Simulation summary

With LDA + Kubo-Greenwood on PBEsol geometries, we obtain for a random distribution of hafnium vacancies in dihafnium silicide [I4/mcm] (9% of Hf sites, equivalent to 6.2 per 100 total lattice sites, no thermal vibrations, isotropic average) (remark: not fully relaxed) a residual (zero-temperature) resistivity of 149 micro-ohm cm and a residual resistivity per unit defect concentration of 24 μΩ cm per % of sites.

With r²SCAN ΔSCF on r²SCAN+rVV10 geometries, we obtain for a Cl atom (in Cl4Ta; bonded to Ta, and to Al of the surface; one of 3 alike) of reacted TaCl5 (split into Cl4Ta (on Al and N) and Cl (on Al)) on pristine AlN(10-10) (θ = 1.08 nm⁻²) (remark: not checked against measurements; other products may be lower) a ΔBE Cl 2p3/2 vs. gaseous TaCl5 reference averaged over 5 Cl atoms bonded to Ta of -1.38 eV, an initial-state contribution to the Cl 2p3/2 core-level shift relative to Cl bonded to Ta in gaseous TaCl5, a mean over 5 such atoms of -0.40 eV and a final-state component of the Cl 2p3/2 core-level shift (CLS) vs. Cl bonded to Ta in gas-phase TaCl5, mean of 5 such atoms of -0.98 eV.